crystal & space group & case & functional & lattice thermal conductivity along c at 300 K by the Boltzmann equation in r2SCAN [W/(m K)] & measured \\
\hline
CaGeSr & No. 62 & temperature: 300 & r2SCAN & 1.89 & - \\
half-Heusler hafnium nickel tin & - & temperature: 300 & r2SCAN & 19.07 & thermal conductivity 7 W/(m K) (half-Heusler, MgAgAs type, 298 K) \\